{"compound": "Mn4Fe3S7", "space_group": "Pmmn", "method": "PBEsol", "mass density [g/cm^3]": 4.30, "E_hull (compound itself excluded from the hull) [meV atom⁻¹]": 60, "Fermi-level density of states [per eV per atom]": 0.69}